Simulation summary

crystal & symmetry & functional & result \\
\hline
Ti₅Ga₂Sb & I4/mcm & r²SCAN & average atomic basin volume of titanium from Bader analysis 13.1 Å^3; average atomic basin volume of gallium from Bader analysis 21.4 Å^3; average atomic basin volume of antimony from Bader analysis 29.4 Å^3 \\
CaLa₂RuO₆ & P2₁/c & r²SCAN & average atomic basin volume of calcium from Bader analysis 10.7 Å^3; average atomic basin volume of lanthanum from Bader analysis 18.3 Å^3; average atomic basin volume of ruthenium from Bader analysis 10.6 Å^3; average atomic basin volume of oxygen from Bader analysis 13.2 Å^3 \\
ordered Cs₁.₅K₀.₅MgI₄ & P3̄m1 & r²SCAN+rVV10 & average atomic basin volume of cesium from Bader analysis 45.0 Å^3; average atomic basin volume of potassium from Bader analysis 20.4 Å^3; average atomic basin volume of magnesium from Bader analysis 7.0 Å^3; average atomic basin volume of iodine from Bader analysis 62.4 Å^3 \\
La3CoIn & R-3c & r²SCAN & average atomic basin volume of lanthanum from Bader analysis 26.8 Å^3; average atomic basin volume of cobalt from Bader analysis 19.5 Å^3; average atomic basin volume of indium from Bader analysis 48.7 Å^3 \\
TiNb₂B₄ & Immm & r²SCAN & average atomic basin volume of titanium from Bader analysis 8.5 Å^3; average atomic basin volume of niobium from Bader analysis 12.9 Å^3; average atomic basin volume of boron from Bader analysis 9.3 Å^3 \\
Hf2Rh3Sn & P-3m1 & r²SCAN & average atomic basin volume of hafnium from Bader analysis 12.7 Å^3; average atomic basin volume of rhodium from Bader analysis 19.5 Å^3; average atomic basin volume of tin from Bader analysis 18.9 Å^3 \\
K₃LuGe₂O₇ & P6₃/mmc & r²SCAN & average atomic basin volume of potassium from Bader analysis 19.9 Å^3; average atomic basin volume of lutetium from Bader analysis 11.7 Å^3; average atomic basin volume of germanium from Bader analysis 7.8 Å^3; average atomic basin volume of oxygen from Bader analysis 17.2 Å^3 \\
Sr₂Ir₄InSn₃ & P4̄m2 & r²SCAN & average atomic basin volume of strontium from Bader analysis 18.4 Å^3; average atomic basin volume of iridium from Bader analysis 26.5 Å^3; average atomic basin volume of indium from Bader analysis 18.8 Å^3; average atomic basin volume of tin from Bader analysis 20.1 Å^3 \\
AsP3 & Cm & r²SCAN+rVV10 & average atomic basin volume of arsenic from Bader analysis 23.1 Å^3; average atomic basin volume of phosphorus from Bader analysis 22.5 Å^3 \\
LaRhIrO₆ & P3̄1c & r²SCAN & average atomic basin volume of lanthanum from Bader analysis 19.3 Å^3; average atomic basin volume of rhodium from Bader analysis 11.3 Å^3; average atomic basin volume of iridium from Bader analysis 11.2 Å^3; average atomic basin volume of oxygen from Bader analysis 13.3 Å^3 \\
vacancy-ordered double perovskite cesium hexachloroplatinate & - & r²SCAN+rVV10 & average atomic basin volume of cesium from Bader analysis 34.7 Å^3; average atomic basin volume of platinum from Bader analysis 14.2 Å^3; average atomic basin volume of chlorine from Bader analysis 29.1 Å^3 \\
LiMgGaF₆ & P4₂nm & r²SCAN & average atomic basin volume of lithium from Bader analysis 2.9 Å^3; average atomic basin volume of magnesium from Bader analysis 4.5 Å^3; average atomic basin volume of gallium from Bader analysis 6.5 Å^3; average atomic basin volume of fluorine from Bader analysis 13.4 Å^3 \\
Ca₆RhGa₂ & P6̄2m & r²SCAN & average atomic basin volume of calcium from Bader analysis 17.2 Å^3; average atomic basin volume of rhodium from Bader analysis 48.6 Å^3; average atomic basin volume of gallium from Bader analysis 50.6 Å^3 \\
HfTaRu2 & Fm-3m & r²SCAN & average atomic basin volume of hafnium from Bader analysis 12.3 Å^3; average atomic basin volume of tantalum from Bader analysis 14.3 Å^3; average atomic basin volume of ruthenium from Bader analysis 19.2 Å^3 \\
Tb₄PdGa₁₂ & Im3̄m & r²SCAN & average atomic basin volume of terbium from Bader analysis 17.1 Å^3; average atomic basin volume of palladium from Bader analysis 20.7 Å^3; average atomic basin volume of gallium from Bader analysis 18.9 Å^3 \\
Cu2MnCl6 & P21/c & r²SCAN+U & average atomic basin volume of copper from Bader analysis 11.2 Å^3; average atomic basin volume of manganese from Bader analysis 11.4 Å^3; average atomic basin volume of chlorine from Bader analysis 26.5 Å^3 \\